Simulation summary

Crystal & System & Method & Remark & Result \\
\hline
GaN (P63mc) with Te on 2.08% of the N sites (9.2×10²⁰ cm⁻³) & periodic array of neutral dopants, at the undoped r2SCAN lattice, no spin-orbit coupling & HSE06 on r²SCAN geometries & not checked against measurements & Fermi level above the conduction band edge (undoped host with as many electrons in jellium) 1.187 eV \\
R3m InGaZnO₄ with Ge substituted for 6.25% of the Zn atoms (7.7×10²⁰ cm⁻³) & crystalline, Ga and Zn in distinct layers, ordered neutral dopants, lattice constants fixed at pristine r2SCAN values, SOC neglected & r²SCAN & not checked against measurements & Fermi level above the conduction band edge 1.423 eV \\
In2O3 (Ia-3) with Zr on 6.25% of the In sites (1.9×10²¹ cm⁻³) & periodic array of neutral dopants, site beside 6 O, at the undoped r2SCAN lattice, site symmetry 2, no spin-orbit coupling & HSE06 on r²SCAN geometries & not checked against measurements; another form is close in energy, and other methods may prefer it & Fermi level above the conduction band edge (undoped host with as many electrons in jellium) 1.774 eV \\
InGaZnO4 (R3m) with Ge on 11.1% of the Zn sites (1.4×10²¹ cm⁻³) & crystal with Ga and Zn in separate layers, periodic array of neutral dopants, at the undoped r2SCAN lattice, no spin-orbit coupling & HSE06 on r²SCAN geometries & not checked against measurements & Fermi level above the conduction band edge (undoped host with as many electrons in jellium) 2.001 eV \\
β-Ga₂O₃:Sn (C2/m) with [Sn] = 1.6×10²¹ cm⁻³ (4.17% of the Ga sites) & periodic supercell, dopant charge state q = 0, site next to 6 O, undoped r2SCAN cell parameters, site point group m, SOC not included & r²SCAN & not checked against measurements; the Fermi level is uncertain & Fermi level above the conduction band edge 1.346 eV \\
bulk GaAs (F-43m) in which 3.7% of the arsenic sites are occupied by selenium (impurity density 8.1×10²⁰ cm⁻³) & periodic dopants in charge state q = 0, undoped lattice parameters from r2SCAN, w/o SOC & LAK on r²SCAN geometries & not checked against measurements & Fermi level above the conduction band edge (undoped host with as many electrons in rigid bands) 0.620 eV; density of states at the Fermi level (undoped host with as many electrons in rigid bands) 5.5e+21 per eV per cm³ \\
GaN in the P63mc structure containing 9.2×10²⁰ sulfur impurities per cubic centimeter on 2.08% of the nitrogen lattice positions & periodic dopants in charge state q = 0, undoped lattice parameters from r2SCAN, w/o SOC & TASK on r²SCAN geometries & not checked against measurements & Fermi level above the conduction band edge 1.141 eV \\
In₂O₃:Si (Ia-3, [Si] = 9.5×10²⁰ cm⁻³, 3.12% of In sites) & neutral dopant in a periodic supercell, site coordinated by 6 O, undoped r2SCAN lattice parameters, site symmetry -3, without SOC & r²SCAN & not checked against measurements; another form is close in energy, and other methods may prefer it & Fermi level above the conduction band edge (undoped host with as many electrons in rigid bands) 1.207 eV; density of states at the Fermi level (undoped host with as many electrons in rigid bands) 1.6e+21 per eV per cm³ \\
SnO2 (P42/mnm) with F on 3.12% of the O sites (1.7×10²¹ cm⁻³) & periodic array of neutral dopants, at the undoped r2SCAN lattice, no spin-orbit coupling & LAK on r²SCAN geometries & not checked against measurements & Fermi level above the conduction band edge (undoped host with as many electrons in jellium) 1.542 eV \\
Ge-doped InGaZnO₄ (R3m, 25% of Ga sites substituted, 3.1×10²¹ cm⁻³) & crystalline, Ga and Zn in distinct layers, ordered neutral dopants, lattice constants fixed at pristine r2SCAN values, SOC neglected & TASK on r²SCAN geometries & not checked against measurements & Fermi level above the conduction band edge (undoped host with as many electrons in jellium) 1.933 eV \\
InGaZnO4 (R3m) with Hf on 11.1% of the Ga sites (1.4×10²¹ cm⁻³) & crystal with Ga and Zn in separate layers, periodic array of neutral dopants, at the undoped r2SCAN lattice, no spin-orbit coupling & LAK on r²SCAN geometries & not checked against measurements & Fermi level above the conduction band edge (undoped host with as many electrons in jellium) 1.312 eV \\
SnO2 (P42/mnm) with W on 4.17% of the Sn sites (1.1×10²¹ cm⁻³) & periodic array of neutral dopants, at the undoped r2SCAN lattice, no spin-orbit coupling & TASK on r²SCAN geometries & not checked against measurements; dopant states pin the Fermi level, so the carrier count is an estimate & Fermi level above the conduction band edge (undoped host with as many electrons in rigid bands) 0.759 eV; density of states at the Fermi level (undoped host with as many electrons in rigid bands) 1.1e+21 per eV per cm³ \\
ZnO (P63mc) with Si on 2.78% of the Zn sites (1.2×10²¹ cm⁻³) & periodic array of neutral dopants, at the undoped r2SCAN lattice, no spin-orbit coupling & r²SCAN & not checked against measurements & Fermi level above the conduction band edge (undoped host with as many electrons in rigid bands) 1.677 eV; density of states at the Fermi level (undoped host with as many electrons in rigid bands) 3.1e+21 per eV per cm³ \\
Ge (Fd-3m) with Te on 1.56% of the Ge sites (6.8×10²⁰ cm⁻³) & periodic array of neutral dopants, at the undoped r2SCAN lattice, no spin-orbit coupling, conduction band edge taken at L & TASK on r²SCAN geometries & not checked against measurements & Fermi level above the conduction band edge (undoped host with as many electrons in rigid bands) 0.564 eV; density of states at the Fermi level (undoped host with as many electrons in rigid bands) 6.5e+21 per eV per cm³ \\
bulk GaAs (F-43m) in which 1.56% of the arsenic sites are occupied by selenium (impurity density 3.4×10²⁰ cm⁻³) & periodic dopants in charge state q = 0, undoped lattice parameters from r2SCAN, w/o SOC & LAK on r²SCAN geometries & not checked against measurements & Fermi level above the conduction band edge (undoped host with as many electrons in rigid bands) 0.479 eV; density of states at the Fermi level (undoped host with as many electrons in rigid bands) 2.5e+21 per eV per cm³ \\
diamond-cubic Ge (Fd-3m) with 3.12% of its atoms replaced by Bi (1.4×10²¹ cm⁻³) & non-SOC calculation, ordered array of neutral impurities, host at its undoped r2SCAN lattice constants, conduction band edge defined at L & TASK on r²SCAN geometries & not checked against measurements & Fermi level above the conduction band edge (undoped host with as many electrons in rigid bands) 0.564 eV; density of states at the Fermi level (undoped host with as many electrons in rigid bands) 6.5e+21 per eV per cm³ \\
P-4m2 phase of Si₃Ge with bismuth substituted for 2.08% of its germanium atoms (2.5×10²⁰ dopants per cm³) & periodically doped ordered alloy, neutral impurities, r2SCAN cell parameters from before doping, excluding SOC & r²SCAN & not checked against measurements & Fermi level above the conduction band edge (undoped host with as many electrons in rigid bands) 0.253 eV; density of states at the Fermi level (undoped host with as many electrons in rigid bands) 2.5e+21 per eV per cm³ \\
ZnO (P63mc) with Ga on 6.25% of the Zn sites (2.6×10²¹ cm⁻³) & periodic array of neutral dopants, at the undoped r2SCAN lattice, no spin-orbit coupling & TASK on r²SCAN geometries & not checked against measurements & Fermi level above the conduction band edge (undoped host with as many electrons in jellium) 1.741 eV \\
GaN (P63mc) at a doping level of 1.2×10²¹ cm⁻³ (2.78% substitution of N by O) & periodic dopants in charge state q = 0, undoped lattice parameters from r2SCAN, w/o SOC & TASK on r²SCAN geometries & not checked against measurements & Fermi level above the conduction band edge (undoped host with as many electrons in rigid bands) 1.325 eV; density of states at the Fermi level (undoped host with as many electrons in rigid bands) 2e+21 per eV per cm³ \\
P-4m2 Si₃Ge with 1.56% of the Ge atoms replaced by P (1.9×10²⁰ cm⁻³) & periodically doped ordered alloy, neutral impurities, r2SCAN cell parameters from before doping, excluding SOC & TASK on r²SCAN geometries & not checked against measurements; the sampled k-points may miss some valleys & Fermi level above the conduction band edge (undoped host with as many electrons in jellium) 0.269 eV \\
In2O3 (Ia-3) with Ti on 3.12% of the In sites (9.5×10²⁰ cm⁻³) & periodic array of neutral dopants, site beside 6 O, at the undoped r2SCAN lattice, site symmetry 2, no spin-orbit coupling & LAK on r²SCAN geometries & not checked against measurements; another form is close in energy, and other methods may prefer it & Fermi level above the conduction band edge (undoped host with as many electrons in rigid bands) 1.172 eV; density of states at the Fermi level (undoped host with as many electrons in rigid bands) 1.6e+21 per eV per cm³ \\
Ge-doped InGaZnO₄ (R3m, 11.1% of Ga sites substituted, 1.4×10²¹ cm⁻³) & crystalline, Ga and Zn in distinct layers, ordered neutral dopants, lattice constants fixed at pristine r2SCAN values, SOC neglected & r²SCAN & not checked against measurements & Fermi level above the conduction band edge (undoped host with as many electrons in rigid bands) 1.338 eV; density of states at the Fermi level (undoped host with as many electrons in rigid bands) 2.1e+21 per eV per cm³ \\
β-Ga₂O₃:Zr (C2/m) with [Zr] = 1.6×10²¹ cm⁻³ (4.17% of the Ga sites) & periodic supercell, dopant charge state q = 0, site next to 6 O, undoped r2SCAN cell parameters, site point group m, SOC not included & LAK on r²SCAN geometries & not checked against measurements & Fermi level above the conduction band edge (undoped host with as many electrons in rigid bands) 1.339 eV; density of states at the Fermi level (undoped host with as many electrons in rigid bands) 2.3e+21 per eV per cm³ \\
Al-doped InGaZnO₄ (R3m, 11.1% of Zn sites substituted, 1.4×10²¹ cm⁻³) & crystalline, Ga and Zn in distinct layers, ordered neutral dopants, lattice constants fixed at pristine r2SCAN values, SOC neglected & HSE06 on r²SCAN geometries & not checked against measurements & Fermi level above the conduction band edge (undoped host with as many electrons in rigid bands) 1.329 eV; density of states at the Fermi level (undoped host with as many electrons in rigid bands) 2e+21 per eV per cm³ \\